DFT results

[r2SCAN+rVV10] chlorine-terminated silicon (111) with one Si-Cl bond per top-layer atom, etch step (*Si)3SiCl + MeOH(g) → (*Si)3Si(OCH3) + HCl(g) (MeOH replacing Cl), supercell cross-section 1.15 nm² (remark: so low a frequency is only rough): lower bound for the imaginary wavenumber at the transition state = 175 cm⁻¹